Simulation summary

DFT-PBEsol run on Pb2NbSnO6 (space group P4/mmm) finished: cell volume per atom = 13.5 A^3/atom